HSE06 gives Cr_Zr in hafnium zirconium oxide (HfZrO4) (space group P21, No. 4) (alloy with ordered site occupancies) (remark: this method missed its lab check on levels) a free-to-bound emission linewidth at 300 K (electron capture in charge state 0) of 0.79 eV. HSE06 (partly with r²SCAN force constants) + T-matrix and Boltzmann transport gives Gd on Al's site in wurtzite AlN (space group P63mc) (neutral, 1e20 defects/cm³, 300 K, relaxation-time approximation) (remark: the same calculation in r2SCAN missed its lab check) a 50% accumulation frequency of the lattice thermal conductivity of 6.9 THz and a phonon mean free path at 50% cumulative thermal conductivity of 47 nm.